DFT results

BeGaAlTe4 [I-4, No. 82], (102) facet, against: TiO2; band alignment in G0W0 (on r2SCAN's bands); one-shot GW hole barrier ΔE_v from TiO2 (rutile) -1.85 eV; G₀W₀ limiting barrier height for carriers from rutile TiO2 -1.85 eV